Calculated properties

r2SCAN+rVV10 predicts that vanadium on the Zr site in rhombohedral Hf$_2$ZrS$_3$Se$_3$ (R3, No. 146) (1 in 4) has a lattice constant a of 6.367 Å, a lattice constant c of 18.12 Å, a mean distance from the doped site to its 6 nearest neighbours of 2.494 Å and a change in volume per atom of -1.530 %. PBEsol predicts that a (001) thin film of RhNbO$_4$ (about 13 Å thick (on the ordered crystal's own axes)) has a lattice constant a of 4.479 Å, a lattice constant b of 5.686 Å, a mean distance to the nearest neighbour of 1.930 Å and a height between the outermost atoms of 12.03 Å.